a single Cu adatom on graphene under 1.5% of biaxial tension | r2SCAN+rVV10 | distance to the nearest C atom (at its lowest site): 2.13 Å | height above the clean surface's outermost atom (at its lowest site): 2.07 Å | Bader charge (at its lowest site): 0.15 e | magnitude of its Hirshfeld spin moment (at its lowest site): 0.74 μB